Simulation summary

Formula	Space group	Theory	Calculated band gap [eV]
AgLiMnAsTe4	I-4	PBEsol+DMFT	0.00